Computed values

Pb3SrS4 (R-3m, no. 166) (uniaxial strain ∥ [1-100]: +1%) was studied in DFT (PBEsol) (remark: doubtful), where its ε_∞ (isotropic average) equals 10.87 and its direction-averaged n(0) equals 3.297. BeBaPH (P3m1, no. 156) was studied in DFT (r2SCAN), where its ε_∞ (isotropic average) equals 7.957 and its direction-averaged n(0) equals 2.821. Within DFT (r2SCAN), Sr3SeTe2 (Immm, no. 71) is found to have an ε_∞ (isotropic average) of 5.137 and a direction-averaged n(0) of 2.266. Sr4BaN2S2 (C2/m, no. 12) was studied in DFT (r2SCAN) (remark: doubtful), where its ε_∞ (isotropic average) equals 5.306 and its direction-averaged n(0) equals 2.303. Within EV93, NaSc2NbO6 (R3) is found to have an ε_∞ (isotropic average) of 4.385, a direction-averaged n(0) of 2.094 and a refractive index difference n_e − n_o of -0.066. In2CsFrS4 (C2, no. 5) was studied in r2SCAN+D3(BJ), where its ε_∞ (isotropic average) equals 3.744 and its direction-averaged n(0) equals 1.935. ZnMg3CdS2Te3 (Cm, no. 8) ((001)-plane biaxial strain: -1.6%) was studied in DFT (PBEsol) (remark: doubtful), where its ε_∞ (isotropic average) equals 6.230 and its direction-averaged n(0) equals 2.496. CdMgSi2P4 (I-4, no. 82) was studied in DFT (r2SCAN), where its ε_∞ (isotropic average) equals 8.646 and its direction-averaged n(0) equals 2.940. CaNaBN2 (I-4m2, no. 119) was studied in EV93, where its ε_∞ (isotropic average) equals 2.916, its direction-averaged n(0) equals 1.708 and its refractive index difference n_e − n_o equals 0.177. Cu2LuLaO2Se2 (P4mm, no. 99) (+2% biaxial strain parallel to (100), zero out-of-plane strain) was studied in DFT (PBEsol) (remark: doubtful), where its ε_∞ (isotropic average) equals 8.652 and its direction-averaged n(0) equals 2.941. MgCd3SeTe3 (Pmm2) (-2% uniaxial strain along [010]) was studied in DFT (PBEsol) (remark: doubtful), where its ε_∞ (isotropic average) equals 7.791 and its direction-averaged n(0) equals 2.791. ZnCdSeTe (I212121, no. 24) was studied in DFT (PBEsol) (remark: doubtful), where its ε_∞ (isotropic average) equals 8.691, its directionally averaged lattice thermal conductivity κ_L at 300 K equals 4.401 W/m-K, its average lattice thermal conductivity of the isotopically pure crystal at 300 K equals 4.471 W/m-K and its direction-averaged n(0) equals 2.948.